Q: What does PBEsol give for Cu2HgPbS2Te2 (Fmm2, #42)?
A: The lowest zone-center optical phonon frequency (negative if imaginary) is 39.88 cm-1.

Q: What does PET-OMat-S (machine-learned potential) give for Ru3Si (Fm-3m, #225) (at the lattice parameters of Fe3Si)?
A: The lowest zone-center optical phonon frequency (negative if imaginary) is 265.5 cm-1.